Simulation summary

Formula & Case & Method & Remark & Initial-state Zn 1s binding-energy shift (relative to its element's mean in the defect-free film) [eV] & Initial-state Zn 1s binding-energy shift (relative to the same atom without the defect) [eV] \\
\hline
InGaZnO4 quenched into the amorphous state at 270 K ps⁻¹ & Zn atom (bonded to 3 O; to 4 O without the defect; 1.83 Å from the defect) at an O vacancy (charge 0; the missing O was bonded to 1 In, 1 Ga and 2 Zn; nearest metals Zn at 1.8 Å, Ga at 1.9 Å, In at 2.0 Å, Zn at 2.5 Å and Zn at 3.7 Å) & r2SCAN & not checked against measurements; a learned potential made the glass; with the core hole its sign may differ & 0.58 & 0.65 \\
amorphous In-Ga-Zn oxide (In:Ga:Zn = 1:1:4) & Zn atom (bonded to 4 O; 3.20 Å from the defect) at an O vacancy (charge +2; the missing O was bonded to 2 In, 1 Ga and 1 Zn; nearest metals In at 1.9 Å, Zn at 2.0 Å, Ga at 2.4 Å, In at 2.6 Å and Zn at 3.2 Å) & r2SCAN & not checked against measurements; a learned potential made the glass; without the cell's charged background, about 0.2 eV higher per unit of positive charge; with the core hole its sign may differ & 0.23 & -0.19 \\
amorphous indium zinc oxide with an atomic In:Zn ratio of 1:3 & Zn atom (bonded to 3 O; to 4 O without the defect; 1.81 Å from the defect) at an O vacancy (charge 0; the missing O was bonded to 1 In and 3 Zn; nearest metals Zn at 1.8 Å, Zn at 1.8 Å, Zn at 1.8 Å, In at 2.2 Å and Zn at 3.1 Å) & r2SCAN & not checked against measurements; a learned potential made the glass; includes a lasting rearrangement of the glass; with the core hole its sign may differ & 0.86 & 0.77 \\
amorphous InGaZnO_x (In/Ga/Zn molar ratio 3/1/2) & Zn atom (bonded to 4 O; 3.31 Å from the defect) at an O vacancy holding one H (charge -1; as H on metal; the missing O was bonded to 3 In; nearest metals In at 1.5 Å, In at 2.2 Å, Ga at 2.5 Å, In at 2.7 Å and In at 3.5 Å) & r2SCAN & not checked against measurements; a learned potential made the glass; it may ionize in a larger cell; metals trap two of the electrons, and in HSE06 such forms are almost never as stable as charge +1; includes a lasting rearrangement of the glass; without the cell's charged background, about 0.2 eV higher per unit of positive charge; with the core hole its sign may differ & 0.21 & 0.00 \\
amorphous InGaZnO_x (In/Ga/Zn molar ratio 1/1/2) & Zn atom (bonded to 4 O; 2.87 Å from the defect) at an O vacancy holding one H (charge +1; as H on metal; the missing O was bonded to 1 In, 1 Ga and 2 Zn; nearest metals Zn at 1.6 Å, In at 2.0 Å, Ga at 2.5 Å, Zn at 3.1 Å and Zn at 3.3 Å) & r2SCAN & not checked against measurements; a learned potential made the glass; includes a lasting rearrangement of the glass; without the cell's charged background, about 0.2 eV higher per unit of positive charge; with the core hole its sign may differ & 0.48 & -0.09 \\
amorphous indium zinc oxide with an atomic In:Zn ratio of 1:1 & Zn atom (bonded to 4 O; 2.81 Å from the defect) at an O vacancy holding one H (charge +1; as H on metal; the missing O was bonded to 3 In and 1 Zn; nearest metals In at 2.0 Å, In at 2.3 Å, In at 2.5 Å, Zn at 2.6 Å and Zn at 2.6 Å) & r2SCAN & not checked against measurements; a learned potential made the glass; without the cell's charged background, about 0.2 eV higher per unit of positive charge; with the core hole its sign may differ & -0.19 & -0.05 \\
amorphous In-Ga-Zn oxide (In:Ga:Zn = 2:2:1) & Zn atom (neighbours O at 1.91, 1.97, 2.00 and 2.07 Å; nearest metal Ga at 3.11 Å; 2.37 Å from the defect) at interstitial H (charge +1; as a hydroxyl; nearest metals Zn at 2.4 Å, Zn at 2.4 Å, In at 2.7 Å, In at 3.4 Å and Ga at 3.5 Å) & r2SCAN & not checked against measurements; a learned potential made the glass; without the cell's charged background, about 0.2 eV higher per unit of positive charge; with the core hole its sign may differ & 0.20 & 0.30 \\